Task: estimate the rev-vdW-DF2 result for AlH3(N(CH3)3) adsorbed on Al-terminated γ-TiAl(110) precovered with 8.8 CH3 per nm² (in-plane cell area 1.37 nm²) (remark: the surface itself rearranges; the layer rearranges into a lower form than its reference; it may split as it lands; the search may have missed a lower arrangement of the layer; may include a further rebuilding of the surface; the layer is metastable).
Answer: shortest adsorbate-surface Al-Al bond length 2.67 angstrom, shortest adsorbate-to-substrate Al–Ti bond distance 2.82 angstrom, shortest adsorbate-to-substrate H–Al bond distance 1.73 angstrom, r(Al–N) within the adsorbate 2.11 angstrom, longest intra-adsorbate C-N bond length 1.49 angstrom and longest intra-adsorbate Al-H bond length 1.85 angstrom

Q: What does DFT (r2SCAN) give for an In atom (bonded to 5 O; 2.89 Å from the defect) at interstitial H (charge +1; as a hydroxyl; nearest metals Zn at 2.4 Å, Zn at 2.4 Å, In at 2.7 Å, In at 2.9 Å and Ga at 3.0 Å) in amorphous 3:1:1 indium-gallium-zinc oxide (remark: not checked against measurements; a learned potential made the glass; without the cell's charged background, about 0.2 eV higher per unit of positive charge; with the core hole its sign may differ)?
A: The In 1s binding energy shift in the initial-state approximation, relative to the In mean in the pristine film is -0.06 eV and the change in the atom's initial-state In 1s binding energy on introducing the defect is 0.07 eV.

Q: What does DD-PBE0 on HSE06 geometries give for Zr on Y's site next to a vacancy of O in cubic Y2O3 in Ia-3 (charge 0, spin 1/2, on the Y site with 6 O at a mean 2.28 Å, about C1 symmetry, nucleus: Zr with 5 O at 2.08 to 2.32 Å, part of the defect and with the most spin)?
A: The ⁹¹Zr quadrupole coupling constant C_Q is -60.2 MHz and the net unpaired spin inside the atomic Voronoi polyhedron is 0.191 electrons.

Task: estimate the HSE06 ΔSCF on r²SCAN geometries result for Zn on Ga's site in zinc-blende GaP in F-43m (charge -1, atom: P with 3 Ga at 2.34 Å and 1 Zn at 2.35 Å, 2.3 Å from the defect) (remark: such values missed their lab check, which had only other elements; one k-point can split like atoms by about 0.3 eV).
Answer: change in phosphorus 2p binding energy from its perfect-crystal value -0.64 eV

Q: What does r²SCAN+rVV10 give for the ligand transfer F* + Al(C2H5)3 → C2H5* + AlF(C2H5)2, which hands C2H5 to a top Zn atom (originally bonded to 4 F and 1 O) on fluorinated (10-10) facet of wurtzite-phase ZnO carrying 11.9 F per square nanometre (surface area of 1.34 nm² per cell) (remark: this method missed its lab check on barriers; a higher saddle may lie on the way; a lower path may exist; a more strongly bound state lies off this path; its electronic state is in doubt; the surface is metastable, as it has a lower form)?
A: The largest cumulative energy rise from any state to a later one on the reaction and desorption pathway is 1.82 eV.

Q: What does r²SCAN+rVV10 give for initially clean InP(110) after adsorption of 5.4 Br atoms per nm² (surface area of 1.47 nm² per cell) (remark: a rebuilt layer, which a real surface needn't reach)?
A: The average Bader charge, before surface modification, on surface In atoms that receive 1 added Br is 0.90 e, the final-state mean Bader charge of surface indium bonded to 1 added Br is 1.08 e, the starting mean length of the surviving In–P back bonds at surface In to which 1 added Br will be bonded is 2.533 angstrom and the final mean length of surviving In–P back bonds at surface In coordinated by 1 added Br is 2.558 angstrom.

Task: estimate the HISS result for Zn on C's site in C in Fd-3m (net spin 1 μB at charge -1 and 0 μB at charge -2) (remark: such values missed their lab check).
Answer: E_em for electron capture at q = -1 (vertical, if radiative) 2.52 eV, vertical electron photoionization energy of the defect in charge state -2 2.87 eV, vertical emission energy for radiative capture of a hole by the defect in charge state -2 3.15 eV and vertical photoionisation energy for hole release from charge state -1 3.50 eV

Q: What does binary-encounter-Bethe (BEB) theory on G0W0 levels//ωB97X-D3(BJ) give for gaseous CFBrI (name: bromofluoroiodomethyl radical) (remark: not checked against measurements)?
A: The total electron-impact ionization cross section at 70 eV is 12.0 Å², the total electron-impact ionization cross section at 100 eV is 11.5 Å², the total electron-impact ionization cross section at 200 eV is 8.90 Å², the total electron-impact ionization cross section at 500 eV is 5.15 Å² and the total electron-impact ionization cross section at 1000 eV is 3.11 Å².